1. Cd–La pair (neutral atoms, isolated), lowest-energy state found, separate α and β spatial orbitals: scalar-relativistic r2SCAN ⟨S**2⟩ at r = 1.4 Å 0.77, ⟨S**2⟩ at r = 1.5 Å 3.78, ⟨S**2⟩ at r = 1.6 Å 3.77, ⟨S**2⟩ at r = 1.8 Å 3.77, ⟨S**2⟩ at r = 2 Å 3.76, ⟨S**2⟩ at r = 2.2 Å 3.76
2. Ti(CH3CH(CH3)O)2N adsorbed on N/Ti-terminated TiN(100): rev-vdW-DF2 carbon–oxygen bond length in the adsorbate 1.43 Å, titanium–nitrogen bond length in the adsorbate 1.74 Å